Simulation summary

Task: estimate the PET-OMat-S (machine-learned potential) result for monoclinic Ba$_4$Sn$_2$As$_5$ (space group P2/m, no. 10).
Answer: cell volume per atom 32.6 A^3/atom

Task: estimate the PBEsol+DMFT result for orthorhombic Fe$_3$Co$_3$Pt$_2$ (space group Fmmm, no. 69) ((010) in-plane biaxial strain of -2.25%).
Answer: maximum long-time d-shell magnetic moment in the paramagnetic phase 2.191 Bohr magnetons and largest instantaneous d-shell magnetic moment 2.587 Bohr magnetons

Q: What does PBEsol give for Fe7Ga (space group I4/mmm)?
A: The cell volume per atom is 11.2 A^3/atom.

Task: estimate the HLE17 result for 6H-silicon carbide (sheared by +0.75% between the [1$\bar{1}$00] and [11$\bar{2}$0] axes).
Answer: optical absorption threshold at 10 per micron 5.389 eV, 589 nm reflectivity 19.11 %, 589 nm refractive index 2.553, optical constant k at λ = 589 nm 0.000, 193 nm refractive index 3.938 and optical constant k at λ = 193 nm 0.891
When unstrained SiC (6H, P63mc) is measured, the refractive index is 2.72.

Task: estimate the PET-OMat-S+D3(BJ) (machine-learned potential) result for rhombohedral C$_4$Cl$_3$CoO$_4$Ge (space group R3, no. 146).
Answer: softest optical mode frequency at q = 0 (negative if unstable) 51.73 cm^-1

Task: estimate the PBEsol+DMFT result for orthorhombic TiCo$_6$Si$_5$ (space group Cmmm, no. 65).
Answer: maximum long-time d-shell magnetic moment in the paramagnetic phase 0.271 Bohr magnetons, largest instantaneous d-shell magnetic moment 1.581 Bohr magnetons and QP mass enhancement 1.464

Task: estimate the HSE06 result for monoclinic Cd$_2$Zr$_3$O$_8$ (space group C2/m, no. 12).
Answer: calculated bandgap 4.79 eV

Task: estimate the PBEsol result for Ti4Ru3Cu (space group Fmmm).
Answer: electronic DOS in a window of about ±0.4 eV centered on the Fermi energy 0.613 states/eV per atom and ΔE vs. Pmmm order 6.370 meV atom⁻¹

Q: What does PET-OMat-S (machine-learned potential) give for BaAgAl3 (space group I4mm)?
A: The softest optical mode frequency at q = 0 (negative if unstable) is 84.70 cm^-1.

Q: What does HSE06 give for trigonal GaAl$_2$As$_3$ (space group P3m1, no. 156) ((0001) in-plane biaxial strain of +1.2%)?
A: The cell volume per atom is 23.3 A^3/atom.

Q: What does HSE06+D3(BJ) give for monoclinic Ag$_2$SbF$_8$ (space group C2/m, no. 12)?
A: The electronic DOS in a window of about ±0.4 eV centered on the Fermi energy is 0.170 states/eV per atom.

Task: estimate the SCAN result for tetragonal Pd$_4$GeSi (space group P4/mmm, no. 123).
Answer: cell volume per atom 15.6 A^3/atom

Task: estimate the vdW-DF-cx result for TiSn (space group P63/mmc) (remark: doubtful).
Answer: mean Fermi velocity ⟨v$_F$⟩ 2.632 10⁵ m/s

Q: What does PET-OMAD-S+D3(BJ) (machine-learned potential) give for monoclinic SnTeS$_4$ (space group P2/m, no. 10)?
A: The Voigt–Reuss–Hill shear modulus is 23.11 GPa, the E$_{Hill}$ is 57.95 GPa and the ν$_H$ is 0.254.

Q: What does HSE06+BSE give for rhombohedral LaFCl$_2$ (space group R3m, no. 160) (P = 4 GPa) (remark: doubtful)?
A: The E$_b$^exc of the direct-exciton ground state is 1.049 eV, the first bright exciton energy E$_X$ is 4.801 eV and the n$_{BSE}$(589 nm) is 1.955.

Q: What does r²SCAN give for spinel zinc gallate (uniaxial strain ε = +0.8% along [001]) (remark: doubtful)?
A: The harmonic mean of the directional hole effective masses is 1.598 mₑ.